DFT results

Within DFT-PBE, AlEu2O6Ta in R-3, No. 148 is found to have a maximum atomic magnetic moment μ_max of 6.66 Bohr magnetons, a magnetic polarization J of 1.36 T and a ferromagnetic stabilization energy relative to the lowest competing magnetic order of 1 meV per magnetic atom. Within DFT-r2SCAN, AsPdZn in P-62m, No. 189 is found to have a V/N of 16.2 A^3/atom. Within r²SCAN+U, LiSbSiO4 in P21 is found to have a magnetic moment of 0.00 μ_B/atom. Within DFT-HSE06, RbKMg2H6 in P4/mmm is found to have a calculated electronic band gap of 3.37 eV. Within r²SCAN+rVV10, Cl3RbSr in Pnma, No. 62 is found to have a V/N of 32.6 A^3/atom. Within HSEsol, BeMgTe4Zn2 in P-42m, No. 111 is found to have a magnetic moment of 0.00 μ_B/atom. Within DFT-r2SCAN, Cr2O8RbSc in P-3m1, No. 164 is found to have a ΔHf of -2.37 eV/atom. Within DFT-PBE, Al2Pt3 in Pnma, No. 62 is found to have a V/N of 14.9 A^3/atom.